According to scalar-relativistic Hartree-Fock, an isolated pair of neutral Br and Re atoms (lowest electronic state found, head-on collision, by centre-of-mass energy) (remark: not checked against measurements; lacks spin-orbit coupling, which matters here) has a r_min at 1 eV of 1.991 Å, a r_min at 3 eV of 1.894 Å, a r_min at 10 eV of 1.700 Å, a r_min at 30 eV of 1.464 Å and a r_min at 100 eV of 1.179 Å.
At the r²SCAN-D4/SMD//B3LYP-D4 with no outer waters level, the aqueous conversion of [Sb(C2O4)(OH)(H2O)] (distorted seesaw, singlet, ligand bound by 2 carboxyl O) to [Sb(C2O4)(OH)(H2O)2] (square pyramidal, singlet, ligand bound by 2 carboxyl O) (balanced by liquid water; ligand, in any protonation state: oxalate) (remark: not checked against measurements) shows a Gibbs energy change under standard-state conditions at 25 °C of 3.9 kJ/mol.
According to ωB97M-V/SMD//B3LYP-D4, HBr-mediated Hf–O bond scission in the HfO2 model cluster Hf(OH)3-OHf(OH)3 in water (extra explicit H2O: 3, etchant: 1 mol/L, preassociated, pathway: metal binds incoming ligand first) (remark: this method missed its lab check; the metal has fewer neighbors than in many solids, so may react far more easily than its film; the metal may hold too few waters; ωB97M-V's barriers on metals are below measured ones; forms with a further bridge, which can be much lower, were left out) has a gas-phase electronic energy component of the Gibbs free energy of activation at 25 °C of 79.5 kJ/mol, a solvation part of ΔG_act (continuum model, T = 25 °C) of -19.3 kJ/mol, a ΔZPVE term in ΔG‡ (25 °C) of -2.7 kJ/mol, a thermal enthalpy term in the activation free energy at 25 °C of -2.2 kJ/mol and an activation entropy term −TΔS‡ at 25 °C of 3.5 kJ/mol.
At the HSE06 on r²SCAN geometries level, a Zn atom (bonded to 5 O at 1.93 to 2.20 Å) in amorphous In-Ga-Zn-O (In:Ga:Zn = 1:3:6) (undefected host, quenched structure no. 1) (remark: such values missed their lab check; a learned potential made the glass) shows a ⁶⁷Zn NMR quadrupolar coupling parameter C_Q of -12.4 MHz.
According to B3LYP-D4/C-PCM, the second transition state of Hf-O bond breaking during aqueous etching of HfO2 with NH3 (modeled by the Hf(OH)3-OHf(OH)3 cluster) (3 further explicit waters, etchant at 1 mol/L, a path on which the metal first binds the new group; at this point: Hf-O breaks) has a distance between the central Hf and the leaving O of 3.179 Å and an imag. freq. (abs. value) of 85 1/cm.
At the r²SCAN+rVV10 level, BCl3 adsorbed on methylated amorphous SiO2 (a model of SiOCH), with 2.8 Si-CH3 and 1.4 OH per nm² (1.45 nm² cell) (remark: one patch of a glass that a learned potential made; the slab may have a lower form) shows an adsorption-induced dipole moment per cell, positive if its positive end points away from the surface of -0.42 e Å, a zero-point correction to the adsorption energy, ΔE_ZPE of 0.04 eV and an adsorption entropy from harmonic vibrational frequencies at 250 °C and 1 bar of -169 J/(mol K).
According to PBE0-D3(BJ)//ωB97X-D3(BJ), gaseous WBr3 (name: tungsten tribromide) (remark: not checked against measurements; a ground state's spin is unsure) has an adiabatic IP of 7.95 eV.
At the r²SCAN+rVV10 level, the reaction HfCp(NMe2)3 → Hf(C5H5)(NMe2)2* + NMe2* (HfCp(NMe2)3 = (cyclopentadienyl)tris(dimethylamido)hafnium) at a full inhibitor layer of benzaldehyde (bound by benzaldehyde → C7H5O* + ½ H2; 2.0 per nm²) on W (110), bare (simulation cell cross-section 1.48 nm²) (remark: not checked against measurements; from a constrained structure, not a true saddle; the inhibitors move aside, over an unknown barrier) shows a transition-state energy relative to the separated reactants of 2.35 eV, an E_TS − E_IS, with the adsorbed state as initial state (IS) of 3.35 eV and a transition-state destabilization by the inhibitor (positive if raised), inhibited minus uninhibited surface at their respective best sites of 5.32 eV.
According to harmonic transition-state theory on optB88-vdW//rev-vdW-DF2, the reaction Hf(NH2)* → Hf* + NH2* on Hf/N-terminated HfN(100) (remark: the same calculation in rev-vdW-DF2 missed its lab check on barriers; the program warned about an electronic state) has a log10(k_f/s⁻¹) at 200 °C of 0.5, a log10(k_f/s⁻¹) at 300 °C of 2.6, a log10(k_f/s⁻¹) at 400 °C of 4.2 and a log10 of the site-normalized backward rate constant in s⁻¹ at unit coverages, 300 °C of 11.4.
At the ωB97M-V/C-PCM//B3LYP-D4 level, the hydrolytic breaking of the Si-Si bond by aqueous acid (H3O⁺) in silicon modeled as the cluster Si(SiH3)(OH)2-SiH3 (3 extra explicit H2O, [etchant] = 1 M, associative alternative to the lowest pathway found) (remark: this method missed its lab check; probably too high, as the hydronium must stay beside the bond) shows a ΔG‡(25 °C, largest rise from reactants or any earlier minimum) of 168.5 kJ/mol.
According to r²SCAN, an O atom (bonded to 1 In and 2 Ga; 3.72 Å from the defect) at interstitial H (charge -1; as H on metal; nearest metals In at 1.9 Å, In at 2.1 Å, In at 3.0 Å, Zn at 3.3 Å and Ga at 3.6 Å) in amorphous In-Ga-Zn-O (In:Ga:Zn = 4:2:3) (remark: not checked against measurements; a learned potential made the glass; usually not the lowest form at this charge; without the cell's charged background, about 0.2 eV higher per unit of positive charge; with the core hole its sign may differ) has a ΔE_B(O 1s, initial state) with respect to the pristine-film O average of 0.11 eV and an initial-state O 1s core-level shift (CLS) from the same atom's binding energy in the pristine structure of -0.12 eV.
According to RPBE-D3//r²SCAN+rVV10, GeH4 on clean anatase TiO2(101) (molecularly adsorbed at 0.86 per nm²) (remark: not checked against measurements) has an adsorption energy, negative when adsorption is favourable of -0.36 eV.
At the rev-vdW-DF2//r²SCAN+rVV10 level, the reaction SiHCl3(g) → SiHCl2* + Cl* (dissociative adsorption) at two neighbouring atoms of a step's edge (bare Si and bare Si) on H-covered 4H-SiC(000-1) with bilayer steps, apart from the reacting sites (periodic surface cell, 2.62 nm²) (remark: not checked against measurements; a structure isn't fully relaxed; its electronic state is in doubt) shows an E_ads of the unreacted molecule (negative = bound) of -0.40 eV and an energy change on going from the separated reactants to the product of -3.13 eV.
At the HSE06 on r²SCAN geometries level, an O atom (bonded to 2 Ga and 1 Zn; 3.45 Å from the defect) at interstitial H (charge -1; as a hydroxyl; nearest metals Ga at 2.3 Å, In at 2.4 Å, Ga at 2.4 Å, Ga at 2.6 Å and In at 3.0 Å) in amorphous InGaZnO4 (remark: such values missed their lab check; a learned potential made the glass; metals trap two of the electrons, and in HSE06 such forms are almost never as stable as charge +1; includes a lasting rearrangement of the glass) shows a ¹⁷O NMR quadrupolar coupling parameter C_Q of 4.92 MHz.
At the r²SCAN+rVV10 level, one Sb atom on free-standing monolayer 1T-PtSe2 with one Se vacancy in the upper face (where it lands from above, in a periodic sheet of 47 atoms) shows a highest occupied molecular orbital (HOMO) energy with respect to the vacuum on the atom's side of the sheet of -5.52 eV and an E_LUMO − E_vac (atom side) of -5.39 eV.
At the B2GP-PLYP-D3(BJ)//ωB97X-D3(BJ) level, the gas-phase dissociative ionization e⁻ + RhF2(OH) → RhF2 + OH⁺ + 2 e⁻ (remark: not checked against measurements) shows a 0 K thermochemical threshold energy of 14.94 eV.